According to rev-vdW-DF2, the reaction Cu(dmap)2* → Cu(CH3N(CH3)CH2C(CH3)O)(dmap)* + H* on Cu(111) (dmap: 1-dimethylamino-2-propoxide) (remark: this method puts whole depositions too far uphill) has a reaction energy (each species adsorbed separately) of 0.14 eV.
According to rev-vdW-DF2, the reaction Al(N(CH3)2)2(CH3)* → Al(N(CH3)2)2* + CH3* on Al-terminated Al3Ta(110) (remark: this method puts whole depositions too far uphill) has a reaction energy (each species adsorbed separately) of 0.63 eV.
According to optB88-vdW//rev-vdW-DF2, ZnF_ads + H_ads → Zn_ads + HF_ads on the (110) surface of molybdenum (remark: this method puts whole depositions too far uphill) has a reaction energy (each species adsorbed separately) of 1.42 eV.
At the optB88-vdW//rev-vdW-DF2 level, the reaction BHCl2* → BHCl* + Cl* on Ru(0001) (remark: not checked against measurements) shows a reaction energy (each species adsorbed separately) of -0.75 eV.
According to r2SCAN+rVV10, the reaction Al-N + NH3 → Al-NH2 + H-N of one molecule with one Al-N bond in amorphous phase of AlN (site: one bond selected for low TS energy, length: 1.86 Å, attacked Al neighbours: 4 N, leaving N neighbours: 4 Al, angles to the bond at N: 86°, 107°, 162°) (remark: this method missed its lab check on reaction energies; a learned potential made the glass; other bonds change too; the search is unsure in glasses with a metal; the attacked bond doesn't fully break) has a reaction energy (from the free gas and the empty glass, negative if favourable) of -0.30 eV.
According to r2SCAN+rVV10//rev-vdW-DF2, the reaction Ti(N(CH3)2)3* → Ti(N(CH3)2)2* + N(CH3)2* on Si-terminated TiSi(210) (axes b < c < a) (remark: this method puts whole depositions too far uphill) has a reaction energy (each species adsorbed separately) of 0.50 eV.
According to optB88-vdW//r2SCAN+rVV10, the reaction OctSH → C8H17S* + H* (by S-H scission, with the H going to the surface's N; OctSH = 1-octanethiol) on clean TiN (100) facet (A = 1.78 nm² per cell) (remark: not checked against measurements) has a reaction energy (from the separated reactants to the adsorbed products) of -1.53 eV.
At the rev-vdW-DF2 level, the dissociation of adsorbed ZnCl<sub>2</sub> into adsorbed ZnCl and Cl on Ni(111) (remark: this method puts whole depositions too far uphill) shows a reaction energy (each species adsorbed separately) of -0.47 eV.
According to PBE0-D3(BJ) on r2SCAN+rVV10 geometries, the reaction Ti-O + H2O → Ti-OH + H-O of one molecule with one Ti-O bond in amorphous phase of TiSi<sub>2</sub>O<sub>6</sub> (at a representative 1.79 Å Ti–O bond, with the attacked Ti coordinated by 4 O, and the leaving O by 1 Si and 1 Ti at 165° to that bond) (remark: the same calculation in r2SCAN+rVV10 missed its lab check on reaction energies; a learned potential made the glass; other bonds change too; the search is unsure in glasses with a metal; the attacked bond doesn't fully break; counted from a lower form of the glass) has a reaction energy (from the free gas and the empty glass, negative if favourable) of 0.20 eV.
At the optB88-vdW//rev-vdW-DF2 level, the reaction CC(O)CC(CF2)O* → CCCC(CF2)O* + O* on Al-terminated θ-CuAl2(001) (remark: not checked against measurements; the surface itself rearranges) shows a reaction energy (each species adsorbed separately) of -1.52 eV.
According to rev-vdW-DF2//r2SCAN+rVV10, the etch step *WBr2 + *Br → WBr3(g) (the W is an adatom, and takes Br from the terrace) on W(110) with a terrace Br density of 3.5 per nm² (surface area of 1.13 nm² per cell) (remark: not checked against measurements) has a reaction energy (to the adsorbed products, before desorption) of 0.84 eV.
At the rev-vdW-DF2//r2SCAN+rVV10 level, the reaction Br* + H* → HBr(g) (recombinative desorption) at the two atoms of one dimer (Si-Br and Ge-H) on Si(001)-(2×1) with all other surface sites capped by H (A = 2.36 nm² per surface cell) (remark: not checked against measurements) shows a reaction energy (to the separated products) of 2.45 eV.
According to optB88-vdW//rev-vdW-DF2, the SiIOH* → SiOH* + I* step on ruthenium/silicon-terminated CsCl-type RuSi(110) (remark: not checked against measurements) has a reaction energy (each species adsorbed separately) of -0.32 eV.
According to r2SCAN+rVV10//rev-vdW-DF2, the reaction SiClF* → SiF* + Cl* on Si-terminated C54-TiSi2(111) (remark: not checked against measurements) has a reaction energy (each species adsorbed separately) of 0.30 eV.
According to optB88-vdW//rev-vdW-DF2, the reaction C2H4* → 2 CH2* on Mo/Si-terminated tetragonal MoSi2(110) (remark: not checked against measurements) has a reaction energy (each species adsorbed separately) of 0.06 eV.
According to optB88-vdW//rev-vdW-DF2, the reaction CHCHCHCCH* → CHCHCH* + CHC* on Si-terminated NiSi2(111) (remark: not checked against measurements) has a reaction energy (each species adsorbed separately) of 0.71 eV.
At the rev-vdW-DF2//r2SCAN+rVV10 level, the ligand transfer F* + SiHCl(CH3)2 → H* + SiFCl(CH3)2, which hands H to a top Zn atom (originally bonded to 4 F and 1 O) on fluorinated wurtzite ZnO(10-10), with 11.9 F per nm² (1.34 nm² cell) (remark: not checked against measurements; other bonds change too; the surface is metastable, as it has a lower form) shows a reaction energy (from the separated reactants to the separated products) of -0.12 eV, a reaction energy (from the separated reactants to the adsorbed products, before desorption) of -0.74 eV and a desorption energy of the gaseous product of 0.62 eV.
According to RPBE//r2SCAN+rVV10, the reaction H(g) + SiH2Cl* → SiH2* + HCl(g) (abstraction by a radical) at a surface C atom at a step's edge on 4H-SiC(0001) with single-bilayer steps and hydrogen passivation everywhere but the reaction site (neighbouring C capped by H, 2.62 nm² simulation cell) (remark: not checked against measurements; other bonds change too) has a reaction energy (from the separated reactants to the separated products) of -0.49 eV.
At the HSE06-D3(BJ)//r2SCAN+rVV10 level, the reaction O-H* + Hf(NEtMe)4 → O-Hf(NEtMe)3* + HNEtMe (Hf(NEtMe)4 = tetrakis(ethylmethylamido)hafnium) at a full inhibitor layer of acetic acid (bound by AcOH + OH* → C2H3O2* + H2O; 3.4 per nm²), less one molecule per cell, on amorphous SiO<sub>2</sub> with 4.1 OH/nm² (A = 1.45 nm² per cell) (remark: not checked against measurements; one patch of a glass that a learned potential made; the separated products may be too high; the slab has a lower form) shows a reaction energy (from the separated reactants to the separated products) of -1.55 eV.
According to r2SCAN+rVV10//rev-vdW-DF2, SiH<sub>2</sub>Br(a) → SiH<sub>2</sub>(a) + Br(a) on the Si-terminated (112) face of the tetragonal polymorph of WSi<sub>2</sub> (remark: not checked against measurements) has a reaction energy (each species adsorbed separately) of -0.65 eV.
At the ωB97M-V//r2SCAN+rVV10 level, the reaction N-H* + MoO2Cl2 → N-MoO2Cl* + HCl at a full inhibitor layer of butyltrihydroxysilane (bound by Si(nBu)(OH)3 + NH2* → SiC4H11O3* + NH3; 3.4 per nm²) on NH<sub>2</sub>/NH-terminated amorphous Si<sub>3</sub>N<sub>4</sub> (4.3 NH<sub>2</sub>/nm², 4.3 NH/nm²) (A = 1.16 nm² per cell) (remark: not checked against measurements; its edge-sharing tetrahedra may be unusually reactive; one patch of a glass that a learned potential made; other bonds change too; the slab has a lower form) shows a reaction energy (from the separated reactants to the adsorbed products) of 0.73 eV.
At the rev-vdW-DF2 level, the CN(a) → C(a) + N(a) step on a Mo<sub>3</sub>Si(110) slab with Si termination (remark: not checked against measurements) shows a reaction energy (each species adsorbed separately) of 0.38 eV.
According to r2SCAN+rVV10, the reaction Ru(EtCp)2 → Ru(EtCp)* + EtCp* (Ru(EtCp)2 = bis(ethylcyclopentadienyl)ruthenium) on amorphous Ta2O5 with 4.7 OH per nm² (1.27 nm² cell) (remark: not checked against measurements; one patch of a glass that a learned potential made; the slab has a lower form) has a reaction energy (from the separated reactants to the adsorbed products) of 1.12 eV.
According to optB88-vdW//r2SCAN+rVV10, the reaction N-H* + Hf(NEtMe)4 → N-Hf(NEtMe)3* + HNEtMe (Hf(NEtMe)4 = tetrakis(ethylmethylamido)hafnium) on a-Si<sub>2</sub>N<sub>2</sub>O (NH<sub>2</sub>: 1.7 nm⁻², OH: 3.4 nm⁻², NH: 3.4 nm⁻²) (A = 1.18 nm² per cell) (remark: not checked against measurements; its edge-sharing tetrahedra may be unusually reactive; one patch of a glass that a learned potential made; the gaseous product is hardly bound there; the slab has a lower form) has a reaction energy (from the separated reactants to the adsorbed products) of -1.23 eV.